Calculated properties

crystal, space group, system, theory, result, experimental value
wurtzite AlN, P63mc, "temperature: 300, grain: 20", Boltzmann equation in PBEsol, "mean lattice thermal conductivity at 300 K by the Boltzmann equation in PBEsol 312.93 W/(m K); lattice thermal conductivity in its worst direction at 300 K by the Boltzmann equation in PBEsol 288.20 W/(m K); ratio of the best direction's lattice thermal conductivity to the worst's at 300 K by the Boltzmann equation in PBEsol 1.13; mean width of the phonons, as a share of their frequency, at 300 K by the Boltzmann equation in PBEsol 0.21 %; share of the lattice thermal conductivity that is tunnelling between modes at 300 K by the Boltzmann equation in PBEsol 0.03 %; mean lattice thermal conductivity in grains of 20 nm at 300 K by the Boltzmann equation in PBEsol 35.18 W/(m K)", thermal conductivity = 285 W/(m K) (300 K)
Sn4As3Se, R-3m, -, DFT (r2SCAN), volume 24 Å³ per atom, -
TiO(SeO3), C2/c, -, r2SCAN+D4, "lowest optical vibration 71 cm⁻¹; highest vibration at Γ, with the longitudinal shift 933 cm⁻¹; total width of the hyperbolic ranges 580 cm⁻¹; lowest polar vibration 87 cm⁻¹", -
BaPbTi2O6, R3m, -, r2SCANh, formation energy -3.0 eV per atom, -